According to r2SCAN+rVV10, the (10-14) facet of ScNbNi2Sn2 in R3m (ISPIN = 1) (remark: may be polar) has an E_surf of 2.14 J/m².

According to DFT-HSE06, Al2BiAs in P-4m2 has a calculated smallest direct band-gap energy E_g,dir of 0.79 eV.

According to DFT-r2SCAN, monocalcium ferrite (CaFe2O4) in Pnma has a calculated band-gap energy of 1.05 eV. Experimentally, CaFe2O4 (Pnma) has a band gap of 1.9 eV (orthorhombic).

At the derived from a search for surface states (r2SCAN) level, double perovskite Ba2YSbO6 in Fm-3m shows a surface-to-bulk band gap ratio (semilocal DFT) of 53 %.

According to band alignment in G0W0 (on r2SCAN's bands), the (100) facet of lutetium orthoaluminate perovskite (remark: about 0.6 eV less on a face of like energy) has a G0W0 ionization potential of the most stable surface of 8.68 eV and an EA (G0W0) of -0.13 eV.

At the DFT-PBEsol level, D019 Ni3Sn shows a mass per unit volume of 9.86 g/cm3, a formation energy with respect to competing phases of -26 meV per atom and a DOS at E_F of 0.52 per eV per atom.

According to DFT-HSE06, ScIn3N4 in Cm has a calculated band-gap energy of 1.70 eV.

According to DFT (LDA), BaNi12B6 in R-3m has a modulus of rigidity of 105 GPa and a Young's modulus of 267 GPa.

According to r2SCAN+rVV10, GdAgTe2 in P-421m has a max. atomic moment of 7.02 Bohr magnetons, a magnetic polarization J of 0.00 T and an energetic preference for ferromagnetism over the lowest-lying alternative ordering of -1 meV per magnetic atom.

At the DFT-r2SCAN level, Ru3Ir in Fm-3m shows a formation energy per atom of 0.52 eV per atom.

At the DFT-HSE06 level, Cs2Si2Se5 in C2/c shows a calculated smallest direct band-gap energy E_g,dir of 3.54 eV and a calculated E_g (with SOC) of 3.51 eV.

According to DFT-r2SCAN, Hg3BeSe4 in I-42m has a mass per unit volume of 7.47 g/cm3, a formation energy with respect to competing phases of 29 meV per atom and a cohesion energy of 2.31 eV per atom.

At the DFT-r2SCAN level, a neutral Pb monovacancy in BaCa3Pb2O8 in Pm shows a total magnetic moment difference (cell with one vacancy minus perfect cell) of 0.00 Bohr magnetons.

According to DFT-r2SCAN, Mg2Pd3Au in Cmmm has a mean atomic volume of 15.8 A^3/atom.

According to DFT-r2SCAN, Sc2Zr5O13 in R3 has an electronic contribution to the dielectric constant from r2SCAN of 4.89.

According to r2SCAN+U, Li3FeCr2O6 in C2/m has a calculated band-gap energy of 2.20 eV.